Calculated properties

Within r²SCAN+rVV10, ordered ZnTe0.8Se0.2 (I-4) is found to have a V/N of 26.9 Å³/atom.
Within HSE06+D3, SbB31N32 (Imm2) is found to have a V/N of 9.2 Å³/atom.